First-principles data

crystal & space group & case & method & remark & Zr-91 spin-dipolar hyperfine constant A$_{dip}$ (A∥ = A$_{iso}$ + 2A_dip) [MHz] \\
\hline
monoclinic ZrO2 & P21/c & Ti on Zr's site, charge -1, spin 1/2, about C1 symmetry, nucleus: Zr with 7 O at 2.08 to 2.27 Å, 3.45 Å from the atom with the most spin & DD-PBE0 on HSE06 geometries & hardly checked against measurements for such a metal; the isotropic part lacks core polarization & 0.18 \\
ordered Hf$_{0.5}$Zr$_{0.5}$O$_{2}$ & Pc, monoclinic & $\mathrm{Sr_{Hf}}$–$\mathrm{Y_{Hf}}$ pair, polar orthorhombic phase, Hf and Zr in alternate (001) planes, charge 0, spin 1/2, about C1 symmetry, nucleus: Zr with 7 O at 2.08 to 2.30 Å, 2.11 Å from the atom with the most spin & r2SCAN on HSE06 geometries & a lower, rearranged state exists; the isotropic part lacks core polarization; in a test radical the isotropic part was over 25% off the all-electron value & 0.34 \\